{"formula": "CH3O* on Ru(0001) at an acac precoverage of 2.5 nm⁻²", "case": "1.59 nm² cell, acac: acetylacetonate", "xc": "optB88-vdW//rev-vdW-DF2", "remark": "the same calculation in rev-vdW-DF2 missed its lab check on clean surfaces; the clean surface's cell may differ in width", "ΔΔE_ads vs. clean surface (positive = weaker binding) [eV]": 0.04}
{"formula": "COOH* on Rh(111) at an acac precoverage of 1.3 nm⁻²", "case": "1.57 nm² cell, acac: acetylacetonate", "xc": "optB88-vdW//rev-vdW-DF2", "remark": "the same calculation in rev-vdW-DF2 missed its lab check on clean surfaces; the clean surface's cell may differ in width", "ΔΔE_ads vs. clean surface (positive = weaker binding) [eV]": -0.25}